We ran r²SCAN (VASP) on Se solute atom at an Si lattice site, coherent TB on (111), in Si [Fd-3m, no. 227] (charge q = 0, vs. the same site in the bulk crystal) (remark: not checked against measurements) and found that its E_seg (hexagonal stacking, 1.2 Å from the fault midplane) is 0.026 eV, its segregation energy in a cubic-stacked layer 2.0 Å from the fault centre is -0.141 eV, its segregation energy in a cubic-stacked layer 4.3 Å from the fault centre is 0.055 eV, its segregation energy in a cubic-stacked layer 5.1 Å from the fault centre is 0.027 eV and its segregation energy in a cubic-stacked layer 7.5 Å from the fault centre is -0.001 eV. We ran PBEsol ΔSCF on r²SCAN+rVV10 geometries on a surface N atom (bonded to 2 Si, and to Hf of the adsorbate; 1.5 Å below the adsorbate-free surface's top heavy atom) beside the adsorbed product of the step Hf-N-H* + TaCl5 → Hf-N-TaCl4* + HCl (earlier: HfCl4 binds at N-H and loses Cl as HCl, then NH3 replaces the grafted group's Cl with NH2, releasing HCl (three times)) on β-Si3N4(0001) with 6.0 NH2 and 6.0 NH per nm² (coverage 0.67 per nm²) (remark: its lab check passed, but had no case like this; the product may have lower forms) and found that its E_B(N 1s) (adsorbate-free surface E_vac = 0, calibrated to one experimental line) is 399.88 eV and its N 1s core-level shift with respect to the substrate line is -0.67 eV. We ran r²SCAN ΔSCF on r²SCAN+rVV10 geometries on an O atom (bonded to Ru, and to Al and 2 Ru of the surface; one of 4 alike) of intact adsorbed RuO4 on clean (110) surface of RuAl (θ = 1.00 nm⁻²) (remark: its lab check passed, but had no case like this; partly dissociated, with a bond stretched by over 18%; at best metastable, as a reacted form is lower) and found that its E_B(O 1s) (E_F = 0, calibrated to one experimental line) is 530.11 eV. When the reaction Ge2H6(g) → GeH3* + GeH3* (dissociative adsorption) at the two atoms of one dimer (bare Ge and bare Ge) on H-terminated Si0.75Ge0.25(001)-(2×1) apart from the reaction site, pseudomorphically strained to Si (−1.0%) (2.36 nm² supercell) is calculated with rev-vdW-DF2//r²SCAN+rVV10 (remark: not checked against measurements; one random arrangement of the alloy; other bonds change too; the product isn't quite the equation's), the E_rxn (product vs. separated reactants) is -0.53 eV.